HfP2S7 (space group No. 70) by r²SCAN+rVV10 -> calculated spin-orbit-corrected direct band-gap energy 2.08 eV
CsAuCl2 (space group No. 166) by r²SCAN+rVV10 -> calculated spin-orbit-corrected direct band-gap energy 4.04 eV
RbMg4BiSb2 (space group P4/mmm) by r²SCAN+rVV10 -> calculated spin-orbit-corrected direct band-gap energy 1.14 eV
K3Li3MgI8 (space group No. 166) by r²SCAN+rVV10 -> calculated spin-orbit-corrected direct band-gap energy 3.64 eV
RbHgGeSe3 (space group No. 12) by r²SCAN+rVV10 -> calculated spin-orbit-corrected direct band-gap energy 1.35 eV
Na2SnCl6 (space group No. 14) by r²SCAN+rVV10 -> calculated spin-orbit-corrected direct band-gap energy 3.58 eV
CdI2Cl8 (space group No. 15) by r²SCAN+rVV10 -> calculated spin-orbit-corrected direct band-gap energy 2.33 eV
C30H26I2N6Pd (space group No. 2) by r²SCAN+rVV10 -> calculated spin-orbit-corrected direct band-gap energy 2.59 eV
K2LaReO6 (space group Fm-3m) by r2SCAN -> calculated spin-orbit-corrected direct band-gap energy 2.00 eV
Ba2HgO2Br2 (space group No. 12) by r²SCAN+rVV10 -> calculated spin-orbit-corrected direct band-gap energy 4.24 eV
Rb2TlZrOF5 (space group No. 107) by r2SCAN -> calculated spin-orbit-corrected direct band-gap energy 4.29 eV
Pb2ZrTiO6 (space group No. 9) by r2SCAN -> calculated spin-orbit-corrected direct band-gap energy 2.96 eV